Calculated properties

Q: What does r²SCAN+rVV10 give for ZnHg2O3 [No. 194]?
A: The E_f is -0.66 eV/atom.

Q: What does r²SCAN+rVV10 give for In2Ge2S3 [No. 166]?
A: The average volume per atom is 23.9 Å³ per atom.

Task: estimate the r²SCAN+U result for CoLiBr2F [No. 12].
Answer: average volume per atom 19.5 Å³ per atom

Q: What does PBEsol give for V5Ba2As5 [No. 87]?
A: The total magnetic moment per atom is 0.00 μB per atom.

Q: What does r²SCAN+rVV10 give for GaC3N5 [No. 14]?
A: The average volume per atom is 9.7 Å³ per atom.

Q: What does r2SCAN give for ReHfBa2N5 [No. 74]?
A: The E_f is -1.00 eV/atom.

Task: estimate the r2SCAN result for Ni2CaSrO4 [No. 139].
Answer: bulk modulus B_0 123 GPa

Task: estimate the r2SCAN result for ZnY2S4 [No. 62].
Answer: average volume per atom 24.0 Å³ per atom

Task: estimate the r²SCAN+DMFT at 600 K result for Mo2O3 [No. 61] (double counting: following, bands: r2scan, kelvin: 600).
Answer: fractional character of one magnetic ion type at the poorer band-gap edge from DMFT 0.00 %

Q: What does r2SCAN give for YNi2Au3 [Cm]?
A: The theoretical band gap is 0.00 eV.

Experiment gives Ga2BaGeSe6 (R3) a band gap of 2.81 eV.
Task: estimate the r2SCAN result for Ga2BaGeSe6 [No. 90] (no spin).
Answer: theoretical minimum direct energy gap 1.55 eV

Q: What does r2SCAN give for VNbSrNaO6 [No. 98]?
A: The total magnetic moment per atom is 0.10 μB per atom.